Simulation summary

gaseous MnCp(CO)(PH3), name: carbonyl(cyclopentadienyl)(phosphine)manganese by B2GP-PLYP-D3(BJ)//ωB97X-D3(BJ) (remark: a ground state's spin is unsure; spin-contaminated) => Eel(quintet) − Eel(triplet) 0.56 eV